DFT results

Calculations on cleavage through a sheet of Cd on Ru sites in the (0001) plane of hexagonal Ru [P6$_3$/mmc, #194] (3.95 Cd atoms/nm² (1 per 4 primitive surface cells), charge-neutral supercell, cleaved between atomic layers 2.13 Å apart, Cd on the relaxed cleavage surface) with DFT-r2SCAN (remark: r2SCAN probably overstates the clean faces' magnetism) yield a partial charge on cadmium from Bader analysis of 0.25 e, a d$_{min}$(Cd-Ru) of 2.803 angstrom and a Cd height above the topmost host atom of 0.73 angstrom. Calculations on one cadmium atom on an unsupported GaS monolayer with one sulfur vacancy on the upper side (as adsorbed, bottom-side approach) with r²SCAN+rVV10 yield an atoms-in-molecules (AIM) charge on Cd of 0.04 e, a local magnetic moment on the Cd atom from Hirshfeld partitioning of 0.00 Bohr magnetons, a M$_{tot}$ of 0.0 Bohr magnetons and a shortest Cd–S interatomic distance of 3.75 angstrom.